amorphous oxide of Ga and Zn in the atomic ratio 5:1, O atom (bonded to 3 Ga at 1.83 to 1.98 Å) (the lower in coupling of 2 such), defect-free, quenched sample 7; r2SCAN with semicore states (remark: such values missed their lab check; a learned potential made the glass); ¹⁷O QCC (C_Q) 5.28 MHz
dissociative electron capture by gaseous Mn(CF3)(CO)4 to form the Mn(CF3)(CO)3⁻ anion and neutral CO; r2SCAN-D4//ωB97X-D3(BJ) (remark: not checked against measurements; the double hybrid and the other functionals disagree); 0 K thermochemical limit for the reaction -0.77 eV
amorphous InGaZnO4 with a surface OH density of 6.9 nm⁻², band of the Ga-O stretch of OH bonded to Ga and In (one mode per cell) at the reacting site after the step O-MoO2Cl* + H2O → O-MoO2(OH)* + HCl (earlier: MoO2Cl2 binds at O-H and loses Cl as HCl), 1.2 nm² cell; r2SCAN+rVV10 (remark: one small patch, and a learned potential made the glass; the product may have lower forms); bond length averaged over the stretching bonds 1.898 angstrom; Cartesian interatomic force constant along the bond 9.8 eV/Å²; relative weight of the specified vibration in the band 71 %
additional F atom in a-Ti47N33O20, mean over cells, without zero-point energy; PBEsol on rescaled r2SCAN geometries (remark: not checked against measurements; a site's energy may be too low, if the glass itself settled; a most stable site has a host atom moved to another place, and a lower one may have been missed; the glass itself settled at a site, which makes this unsure; a cell of the glass isn't fully settled; a learned potential made the glass); solution energy E_sol at the lowest-energy site (per atom, referenced to F2 gas) -4.75 eV
Cu-for-Ni substitution at the NiAl(110)‖bilayer-graphene coincidence interface, one solute atom per 1.04 nm², matched at 9:20 surface cells, rotated by 30°, graphene strained by 0.8% and -1.2%; RPBE+D4 (remark: not checked against measurements; an idealized interface, with no sites tried inside the graphene); E_seg at the most stable segregation site, relative to a substitutional site in bulk NiAl (negative if bound) -0.31 eV
amorphous In-Ga-Zn oxide (In:Ga:Zn = 1:2:1), Ga atom (bonded to 4 O; 2.90 Å from the defect) at interstitial H (charge -1; as a hydroxyl; nearest metals Ga at 2.4 Å, Ga at 2.4 Å, In at 2.8 Å, Ga at 2.9 Å and Ga at 3.0 Å); LAK on r2SCAN geometries (remark: such values missed their lab check; a learned potential made the glass; it may ionize in a larger cell; metals trap two of the electrons, and in HSE06 such forms are almost never as stable as charge +1; includes a lasting rearrangement of the glass); NQCC C_Q for Ga-71 21.4 MHz
fcc-Rh(001)/F/fcc-Rh(001) with an interfacial F areal density of 6.9 nm⁻², listed from the bottom up, close-packed rows parallel; PBEsol + Landauer transport (remark: the same calculation in r2SCAN missed its lab check on sharp joins of pure metals; an idealized interface); specific resistance 0.376 fΩ m²; average reflection probability R 47.0 %; Landauer G/A 1.248 ×10¹⁵ S/m²
hydroxyl-covered monoclinic HfO2(001) with a bridging OH density of 7.6 × 10¹⁴ cm⁻², surface O atom (bonded to 2 Hf, and to Zn of the adsorbate; 0.7 Å below the adsorbate-free surface's top heavy atom; one of 2 alike) beside the adsorbed product of the step O-H* + ZnEt2 → O-ZnEt* + C2H6, coverage 0.95 per nm²; HSE06 ΔSCF on r2SCAN+rVV10 geometries (remark: its lab check passed, but had no case like this; the product may have lower forms); BE(O 1s) relative to E_vac of the surface prior to adsorption (single-line experimental calibration) 534.83 eV; XPS chemical shift of O 1s from the substrate component -0.48 eV
amorphous In-Ga-Zn oxide (In:Ga:Zn = 2:1:3), Zn atom (bonded to 5 O at 1.91 to 2.39 Å), defect-free, quenched sample 7; r2SCAN with semicore states (remark: such values missed their lab check; a learned potential made the glass); ⁶⁷Zn NQCC (C_Q) -20.0 MHz
bare AlN(10-10), band of the C-H stretch of CH3 bonded to N (the 3rd highest in wavenumber of 6 such; one mode per cell) at the reacting site after the step Hf(NMe2)4 → Hf(NMe2)3* + NMe2*, 0.9 nm² cell; PBEsol (remark: not checked against measurements; the product may have lower forms; rough, from few k-points); IR band intensity per simulation cell (sum over both field directions parallel to the surface) 23 km/mol
TiSi2(111) surface reaction SiHCl3* → SiHCl2* + Cl* (C54 structure, Si-terminated slab, 5.9 at./nm² of preadsorbed I), 1.36 nm² cell; rev-vdW-DF2 (remark: this method missed its lab check on clean surfaces' barriers; the layer has a lower arrangement that the search missed; the surface itself rearranges; only an estimate, as no saddle converged); forward barrier E_a,fwd, referenced to the adsorbed reactant 1.71 eV; energy of the activated complex relative to the reactant in the gas phase 1.33 eV
deprotonation of [Ti(C2O4)2(H2O)3] in water to give [Ti(C2O4)2(OH)(H2O)]⁻, H2O and H⁺, ligand, in any protonation state: oxalate; PBE0-D3(BJ)/SMD//B3LYP-D4 with 12 explicit outer waters (remark: the same calculation in ωB97M-V/SMD missed its lab check; the method's mean absolute error on like measurements is 2.2 log units); pK_a at 25 °C -6.2
amorphous oxide of In and Zn in the atomic ratio 1:2, Zn atom (bonded to 3 O; to 4 O without the defect; 1.64 Å from the defect) at an O vacancy (charge 0; the missing O was bonded to 1 In and 2 Zn; nearest metals Zn at 1.6 Å, Zn at 1.6 Å, In at 1.9 Å, Zn at 3.3 Å and Zn at 3.4 Å); HSE06 on r2SCAN geometries (remark: such values missed their lab check; a learned potential made the glass); ⁶⁷Zn NQCC (C_Q) 19.7 MHz
amorphous Ga-Zn oxide (Ga:Zn = 2:1), O atom (neighbours Zn at 1.86 Å (which has 3 O), Ga at 1.90 Å (4 O), Ga at 1.90 Å (4 O); 3.92 Å from the defect) at an O vacancy (charge +2; the missing O was bonded to 2 Ga and 1 Zn; nearest metals Ga at 2.0 Å, Ga at 2.3 Å, Zn at 2.5 Å, Ga at 3.1 Å and Ga at 3.4 Å), 1 eV broadening, energy scale calibrated to ZnO's measured peak; r2SCAN with half a core hole (remark: such values missed their lab check; a learned potential made the glass; includes a lasting rearrangement of the glass); O K-edge absorption threshold (taken at a cross-section of 0.25 Mb) 532.46 eV; center of mass of the O K-edge XAS spectrum between 528 and 548 eV 538.84 eV; position of the only O K-edge absorption peak 534.7 eV
amorphous oxide of In and Ga in the atomic ratio 3:1, O atom (bonded to 2 In and 1 Ga at 1.83 to 2.15 Å), defect-free, quenched sample 5; r2SCAN with semicore states (remark: such values missed their lab check; a learned potential made the glass); ¹⁷O QCC (C_Q) 5.42 MHz
C2H2(a) → 2 CH(a) over the Co/Si-terminated CoSi2(110) facet; optB88-vdW//rev-vdW-DF2 (remark: not checked against measurements); reaction energy with each species adsorbed separately 0.27 eV
gas-phase proton-transfer reaction RhCl3 + CH3SH → Rh(CH3S)Cl2 + HCl; ωB97X-D3(BJ); length of the reacting H–S bond in the second reactant 1.34 angstrom; Mayer bond order of the reacting H-S bond in the second reactant 0.98
MoN (Pnma), He migration by the interstitial mechanism; RPBE on rescaled r2SCAN geometries (remark: not checked against measurements); E_m (3D diffusion, without ZPE) 1.50 eV; 3D diffusion barrier with r2SCAN zero-point correction 1.47 eV
aqueous conversion of [WCl(OH)3(H2O)2] (distorted octahedral, triplet) to [WCl(OH)3(H2O)] (trigonal bipyramidal, triplet), balanced by liquid water; ωB97M-V/SMD//B3LYP-D4 with no outer waters (remark: not checked against measurements); standard Gibbs free energy change at 25 °C 12.8 kJ mol⁻¹
gallium mononitride (GaN) (No. 186), Mn replacing Ga at an edge-type threading dislocation with an a-type Burgers vector, Burgers vector 1/3⟨11-20⟩, line along [0001], glide plane (1-100), core structure: 8 ring, one defect per 10.4 Å of line; dielectric-dependent r2SCAN hybrid on r2SCAN geometries (remark: the same calculation in r2SCAN missed its lab check in Si; the clean core has a lower form, which was corrected for); defect–dislocation interaction energy at E_F = E_g/2 above the VBM, attraction counted as positive, charge -1 at the core and 0 in bulk 1.53 eV
the gas-phase dissociation Nb(tBu)Cl4⁻ → Nb(tBu)Cl3⁻ (rearranged) + Cl; ωB97M-V//ωB97X-D3(BJ) (remark: not checked against measurements); 0 K dissociation energy 3.69 eV
Al3Hf (No. 139), isolated [110] nanowire with a diameter of 0.56 nm, made, D022 structure, 8 atoms per repeat, as Al6Hf2; PBEsol on rescaled r2SCAN geometries (remark: this method missed its lab check on elements' work functions; partly reconstructed from the ideal cut); WF 3.71 eV
bilayer of WSiGeN4 (N-Ge-N-W-N-Si-N from the bottom) on MoSi2N4 in AbBcBbA CaAbAaC stacking, sites lettered from the bottom, anions in capitals, strained to a common lattice; r2SCAN+rVV10 (remark: not checked against measurements); stacking energy relative to AbBcBbA BcCaCcB 4.06 meV per unit cell; d_int (distance between the layers' facing atomic planes) 2.937 angstrom; electrostatic potential jump from the vacuum below to the vacuum above 462.7 mV; in-plane rigid-layer mode frequency 16.6 cm⁻¹; rigid-layer compressional mode frequency 30.9 cm⁻¹; electron transfer from the bottom layer to the top layer 1.79 ×10¹² cm⁻²
reaction Cu(hfac)(cod)* → Cu(hfac)* + cod* on Al-terminated θ-CuAl2(001) precovered with 13.7 H per nm², 1.83 nm² cell, cod: 1,5-cyclooctadiene, hfac: hexafluoroacetylacetonate; rev-vdW-DF2 (remark: this method missed its lab check on clean surfaces' barriers; the surface itself rearranges; the layer rearranges into a higher form than its reference, and a lower one may exist; an adsorbed state may be short-lived; it may split as it lands; the barrier may be too high, as the path starts above the reactants' lowest state; may include a further rebuilding of the surface; the path may rise further; only an estimate, as no saddle converged; further bonds break past the saddle); forward barrier E_a,fwd, referenced to the adsorbed reactant 1.07 eV